Simulation summary

β-Sn3N4 [P63/m], (0001) surface, 6.9 Å film by PBE -> theoretical energy gap 0.20 eV; vs measured: bulk Sn3N4 (γ, spinel, Fd-3m): band gap 1.6 eV (direct, approximate)
(110) zinc blende indium(III) antimonide surface [F-43m, cubic], 7.0 Å film by PBEsol -> theoretical energy gap 0.27 eV; vs measured: bulk InSb (sphalerite, F-43m): band gap 0.17 eV (300 K, direct)
(11-20) ordered Cd<sub>0.5</sub>Zn<sub>0.5</sub>Te surface [R3m, rhombohedral], 4.4 Å film by PBEsol -> theoretical energy gap 2.16 eV
Si2GeN4 [P21/m], (010) surface, 5.9 Å film by PBE -> theoretical energy gap 1.69 eV
(11-20) CaAl<sub>2</sub>PbSi surface [P3m1, trigonal], 6.5 Å film by PBE (remark: doubtful: the gap is so narrow that the bands may be crossed or inverted) -> theoretical energy gap 0.05 eV
Hf<sub>6</sub>CN<sub>5</sub> [C2/m, monoclinic] by WC -> theoretical energy gap 0.00 eV
GaNbS<sub>2</sub>Se<sub>2</sub> [Pm, monoclinic], nanosheet, 2 layers by LDA -> theoretical energy gap 0.00 eV
ordered Hf<sub>0.5</sub>Zr<sub>0.5</sub>S<sub>2</sub> [P-3m1, trigonal] by LDA -> theoretical energy gap 0.60 eV